Simulation summary

compound; system; functional; remark; calculated change in the band gap on doping (between the host-like band edges) [eV]
F-43m InAs host with cadmium incorporated at 1.56% of the indium lattice positions (2.8×10²⁰ cm⁻³); non-SOC calculation, ordered array of charge-neutral dopants, undoped r2SCAN+rVV10 cell parameters; LAK on r²SCAN geometries; the same calculation in HSE06 missed its lab check; -0.016
F-43m SiGe host with tin incorporated at 3.12% of the germanium lattice positions (7.3×10²⁰ cm⁻³); ordered alloy supercell, periodic charge-neutral doping, pristine r2SCAN lattice constants, SOC not included; TASK on r²SCAN geometries; the same calculation in HSE06 missed its lab check; -0.028
boron-doped silicon (Fd-3m) with a substitutional dopant concentration of 3.9×10²⁰ cm⁻³ (0.781 at.%); periodic charge-neutral doping, pristine r2SCAN lattice constants, SOC not included; LAK on r²SCAN geometries; the same calculation in HSE06 missed its lab check; -0.011
β-Ga2O3:Ti (C2/m, [Ti] = 9.5×10²⁰ cm⁻³, on 2.5% of Ga sites); dopants: neutral and periodic, site neighbors: 6 O, lattice: undoped r2SCAN, SOC: off; DFT (r2SCAN); "the same calculation in HSE06 missed its lab check; dopant states pin the Fermi level, so the carrier count is an estimate"; 0.087
antimony-doped silicon (Fd-3m) with a substitutional dopant concentration of 3.9×10²⁰ cm⁻³ (0.781 at.%); periodic charge-neutral doping, pristine r2SCAN lattice constants, SOC not included; TASK on r²SCAN geometries; the same calculation in HSE06 missed its lab check; -0.020
S-doped ZnO (P63mc, 6.25% of O sites substituted, 2.6×10²¹ cm⁻³); periodic charge-neutral doping, pristine r2SCAN lattice constants, SOC not included; LAK on r²SCAN geometries; the same calculation in HSE06 missed its lab check; -0.092
2H-WS2 (P63/mmc) with Nb on 3.12% of the W sites (5.7×10²⁰ cm⁻³); bulk layered crystal, periodic array of neutral dopants, at the undoped r2SCAN+rVV10 lattice, no spin-orbit coupling; HSE06 on r²SCAN+rVV10 geometries; this method missed its lab check; -0.087
SnO2 (P42/mnm) with Ce on 4.17% of the Sn sites (1.1×10²¹ cm⁻³); periodic array of neutral dopants, at the undoped r2SCAN lattice, no spin-orbit coupling; TASK on r²SCAN geometries; "the same calculation in HSE06 missed its lab check; other states lie between the host-like edges"; 0.262
In-doped ZnO (P63mc, 6.25% of Zn sites substituted, 2.6×10²¹ cm⁻³); periodic charge-neutral doping, pristine r2SCAN lattice constants, SOC not included; HSE06 on r²SCAN geometries; this method missed its lab check; -0.521
Tl-substituted InGaZnO4 (R3m, 25% of the In sublattice, 3.1×10²¹ cm⁻³); crystal with separate Ga and Zn layers, neutral dopants in a periodic supercell, undoped r2SCAN lattice parameters, without SOC; HSE06 on r²SCAN geometries; this method missed its lab check; -0.284
aluminum-doped silicon (Fd-3m) with a substitutional dopant concentration of 9.2×10²⁰ cm⁻³ (1.85 at.%); periodic charge-neutral doping, pristine r2SCAN lattice constants, SOC not included; LAK on r²SCAN geometries; the same calculation in HSE06 missed its lab check; -0.112
Ge (Fd-3m) with Sb on 0.463% of the Ge sites (2.0×10²⁰ cm⁻³); periodic array of neutral dopants, at the undoped r2SCAN lattice, no spin-orbit coupling, conduction band edge taken at L; LAK on r²SCAN geometries; the same calculation in HSE06 missed its lab check; -0.007
InP (F-43m) with Se on 3.12% of the P sites (6.1×10²⁰ cm⁻³); periodic array of neutral dopants, at the undoped r2SCAN+rVV10 lattice, no spin-orbit coupling; HSE06 on r²SCAN geometries; this method missed its lab check; -0.047
F-43m GaAs host with magnesium incorporated at 3.12% of the gallium lattice positions (6.9×10²⁰ cm⁻³); periodic charge-neutral doping, pristine r2SCAN lattice constants, SOC not included; HSE06 on r²SCAN geometries; this method missed its lab check; -0.005
Ta-doped 2H-WSe2 (P63/mmc) with 3.12% of W sites substituted (5.0×10²⁰ cm⁻³); bulk layered compound, periodic impurities in the neutral charge state, lattice vectors from r2SCAN+rVV10 before doping, SOC off; TASK on r²SCAN+rVV10 geometries; the same calculation in HSE06 missed its lab check; -0.040
F-43m SiGe host with boron incorporated at 1.56% of the germanium lattice positions (3.7×10²⁰ cm⁻³); ordered alloy supercell, periodic charge-neutral doping, pristine r2SCAN lattice constants, SOC not included; DFT (r2SCAN); the same calculation in HSE06 missed its lab check; -0.009
Si3Ge in the P-4m2 structure with 2.08% substitution of Ge by In (2.5×10²⁰ cm⁻³); ordered alloy supercell, periodic charge-neutral doping, pristine r2SCAN lattice constants, SOC not included; TASK on r²SCAN geometries; the same calculation in HSE06 missed its lab check; -0.084
Si3Ge in the P-4m2 structure with 6.25% substitution of Ge by Te (7.5×10²⁰ cm⁻³); ordered alloy supercell, periodic charge-neutral doping, pristine r2SCAN lattice constants, SOC not included; HSE06 on r²SCAN geometries; this method missed its lab check; -0.330
InGaZnO4 (space group R3m) with 6.25% Ta substitution on the Ga sublattice (7.7×10²⁰ cm⁻³); crystal with separate Ga and Zn layers, neutral dopants in a periodic supercell, undoped r2SCAN lattice parameters, without SOC; TASK on r²SCAN geometries; the same calculation in HSE06 missed its lab check; -0.025
F-43m SiGe host with indium incorporated at 3.12% of the silicon lattice positions (7.3×10²⁰ cm⁻³); ordered alloy supercell, periodic charge-neutral doping, pristine r2SCAN lattice constants, SOC not included; TASK on r²SCAN geometries; the same calculation in HSE06 missed its lab check; -0.124
ZnO (P63mc) with Ge on 2.78% of the Zn sites (1.2×10²¹ cm⁻³); periodic array of neutral dopants, at the undoped r2SCAN lattice, no spin-orbit coupling; HSE06 on r²SCAN geometries; this method missed its lab check; -0.363
InGaZnO4 (space group R3m) with 4% Al substitution on the Ga sublattice (4.9×10²⁰ cm⁻³); crystal with separate Ga and Zn layers, neutral dopants in a periodic supercell, undoped r2SCAN lattice parameters, without SOC; DFT (r2SCAN); the same calculation in HSE06 missed its lab check; 0.021
SnO2 (P42/mnm) with S on 3.12% of the O sites (1.7×10²¹ cm⁻³); periodic array of neutral dopants, at the undoped r2SCAN lattice, site symmetry m, no spin-orbit coupling; HSE06 on r²SCAN geometries; "this method missed its lab check; another form is close in energy, and other methods may prefer it; other states lie between the host-like edges"; 0.311
InAs (F-43m) with S on 1.56% of the As sites (2.8×10²⁰ cm⁻³); periodic array of neutral dopants, at the undoped r2SCAN+rVV10 lattice, no spin-orbit coupling; LAK on r²SCAN geometries; the same calculation in HSE06 missed its lab check; -0.032